Calculated properties

| Compound | Symmetry | Case | Functional | Remark | Surface energy [J/m2] | measured |
|---|---|---|---|---|---|---|
| tetragonal ScTi2Fe3(101) | P4/mmm, No. 123 | 11.2 Å thick film | r2SCAN | doubtful | 2.0 | - |
| AgBS2 | P21 | (001) surface, 14.2 Å film | HISS | doubtful: it includes the strain energy of another functional's geometry | 0.2 | - |
| rock salt tantalum(IV) carbide(001) | - | 8.9 Å thick film | r²SCAN+rVV10 | doubtful: it includes the strain energy of another functional's geometry | 2.0 | TaC (phase not stated): mean surface energy 1.29 J/m² (1373 K) |
| tetragonal germanium monophosphide(110) | I4mm, No. 107 | 10.0 Å thick film | r2SCAN | - | 0.6 | - |
| orthorhombic Hf3CuC(110) | Cmcm, No. 63 | 12.6 Å thick film | PBEsol | - | 2.5 | - |
| hexagonal AuAg5(10-10) | P-62m, No. 189 | 4.3 Å thick film | GAM | doubtful: it includes the strain energy of another functional's geometry | 0.7 | - |
| Sr3In2P4 | Pnnm | (001) surface, 8.6 Å film | SevenNet-l3i5 (machine-learned potential) | - | 0.7 | - |
| BaZnO2 | Pnma | (100) surface, 14.9 Å film | PBEsol+D3(BJ) | doubtful: it includes the strain energy of another functional's geometry | 1.6 | - |
| tetragonal NbRh2Al3(110) | P4/mmm, No. 123 | 10.4 Å thick film | PET-OMat-S (machine-learned potential) | - | 1.7 | - |
| monoclinic Pd2In(110) | C2/m, No. 12 | 7.4 Å thick film | BEEF-vdW | doubtful: it includes the strain energy of another functional's geometry | 1.3 | - |
| monoclinic Li3Ba2TaN4(001) | C2/c, No. 15 | 19.2 Å thick film | PBEsol | - | 0.9 | - |
| monoclinic Ga2SSeTe(010) | Cm, No. 8 | 3.9 Å thick film | HSE06 | - | 0.2 | - |
| Ti5Nb | Amm2 | (010) surface, 6.5 Å film | HSE06 | doubtful: it includes the strain energy of another functional's geometry | 2.0 | - |
| monoclinic InGa2AlO6(110) | C2/c, No. 15 | 13.0 Å thick film | r2SCAN | - | 1.1 | - |
| cubic TiMnRhCo(110) | F-43m, No. 216 | 8.4 Å thick film | MACE-MPA-0 (machine-learned potential) | - | 1.9 | - |
| cubic ZrNbRu2(110) | Fm-3m, No. 225 | 4.5 Å thick film | vdW-DF-C09 | doubtful: it includes the strain energy of another functional's geometry | 2.3 | - |
| tetragonal Hf4TiC5(100) | I4/m, No. 87 | 14.4 Å thick film | r2SCAN | - | 2.6 | - |
| orthorhombic La2RhPdGe4(110) | Amm2, No. 38 | 6.2 Å thick film | r2SCAN | - | 1.1 | - |
| orthorhombic YPdGe2(001) | Cmcm, No. 63 | 8.5 Å thick film | SevenNet-l3i5 (machine-learned potential) | - | 0.7 | - |
| RuGa2 | Fddd | (001) surface, 10.8 Å film | r²SCAN+D3(BJ)-ATM | - | 2.0 | - |
| trigonal Ni3Au2CuSn6(10-10) | P-31m, No. 162 | 6.1 Å thick film | r2SCAN | - | 1.0 | - |
| orthorhombic WVO4(100) | Pmn21, No. 31 | 7.0 Å thick film | PBEsol | doubtful | 1.6 | - |
| SrRuZnP | P4/nmm | (100) surface, 11.8 Å film | HSEsol+SOC | doubtful: it includes the strain energy of another functional's geometry | 0.9 | - |
| tetragonal SrCaAg2(110) | P4/mmm, No. 123 | 10.6 Å thick film | r2SCAN | - | 0.6 | - |